First-principles data

## Ta3TiMn8W4 (space group Pm-3m)
BLYP results
remark: doubtful: it includes the strain energy of another functional's geometry
heat of formation: -0.06 eV atom⁻¹

## MgZnSe2 (space group R3m)
r²SCAN results
heat of formation: -1.14 eV atom⁻¹

## Li4NiPtSe4 (space group Cm)
r²SCAN results
remark: doubtful: it includes the strain energy of another functional's geometry
heat of formation: -0.90 eV atom⁻¹

## AgPd2Zn (space group Fm-3m), input structure in space group I4/mmm
r²SCAN+SOC results
heat of formation: -0.32 eV atom⁻¹

## CsInCdCl6 (space group P312)
r²SCAN results
heat of formation: -1.60 eV atom⁻¹

## BaLa2Cu (space group R-3m)
PBEsol results
heat of formation: 0.14 eV atom⁻¹

## ScIn4 (space group P21/m)
HSE06 results
remark: doubtful: it includes the strain energy of another functional's geometry
heat of formation: -0.24 eV atom⁻¹

## CaTa2O6 (space group P4/mmm)
MACE-MPA-0 (machine-learned potential) results
heat of formation: -3.15 eV atom⁻¹

## Ti3MoC4 (space group I4/mmm)
HSE06 results
heat of formation: -0.80 eV atom⁻¹

## Mo2SSe3 (space group Pmm2)
r²SCAN+D3(BJ) results
heat of formation: -0.82 eV atom⁻¹

## Mo3Au2 (space group I4/mmm)
r²SCAN results
heat of formation: 0.19 eV atom⁻¹

## Ca2SnO4 (space group Fddd)
AM05 results
remark: doubtful: it includes the strain energy of another functional's geometry
heat of formation: -2.32 eV atom⁻¹

## Ga2Al5As4Bi3 (space group R3m)
PBEsol results
heat of formation: -0.13 eV atom⁻¹

## RuIr3O8 (space group Immm)
r²SCAN results
heat of formation: -1.02 eV atom⁻¹

## InAsS2 (space group C2/m)
vdW-DF3-opt1 results
remark: doubtful: it includes the strain energy of another functional's geometry
heat of formation: -0.41 eV atom⁻¹

## Ca2CoNi3P4 (space group P-4m2)
HSE06 results
remark: doubtful
heat of formation: -0.82 eV atom⁻¹